Simulation summary

We ran HSE06@PBE on Mo4SSe7 (P3m1, no. 156) (+0.8% biaxial strain in the (0001) plane) and found that its calculated smallest direct gap is 1.492 eV.
When InN is calculated with PBE0, the calculated smallest direct gap is 1.421 eV. In the lab, it shows a band gap of 0.7 eV (300 K, direct).